First-principles data

Calculations on Ni2ZnGe in Fm-3m with PBEsol yield a density of states within about 0.2 eV of the Fermi level of 0.480 states/eV per atom, a mean Fermi velocity of 6.334 10⁵ m/s, a shear modulus (Hill average) of 40.10 GPa, a Young's modulus (Hill average) of 111.8 GPa, an elastic constant C11 of 192.4 GPa and an elastic constant C12 of 167.9 GPa. Calculations on trigonal Ga₃InSe₃S in P3m1 (+1.5% uniaxial deformation along [0001]) with PBE0 yield a calculated smallest direct gap of 2.457 eV. With PBEsol, we obtain for monoclinic LiNbO₃ (lithium niobate) in C2/m a shortest distance from Li to its first shell of neighbours of 2.037 Å and a longest distance from Li to its first shell of neighbours of 2.074 Å. With PET-OMAD-S+D3(BJ) (machine-learned potential), we obtain for hexagonal AgYO₂ in P6₃/mmc ((0001) biaxial strain, ε = +2.4%) a volume of 16 Å³ per atom. Calculations on CdHgSeTe in R3m (on the lattice of MgHgSeTe) with PET-OMat-S (machine-learned potential) (remark: without LO-TO splitting) yield a highest zone-center phonon frequency of 160 cm⁻¹. With PBEsol, we obtain for a 2D sheet of GaCrS₂I₂ a mean distance to the nearest neighbour of 2.506 Å, a height between the outermost atoms of 6.034 Å, a lattice constant a of 3.693 Å, a lattice constant b of 4.735 Å and a mean distance from the I site to its 2 nearest neighbours of 2.712 Å. With HSE06, we obtain for Ca2ScVO6 in I4/m (-2% biaxial strain in the (001) plane) a calculated smallest direct gap of 3.068 eV. Calculations on rock-salt barium sulfide in Fm-3m with PW91 yield a calculated band gap of 2.1 eV. In experiments on it, the band gap is 3.78 eV (rock salt, indirect).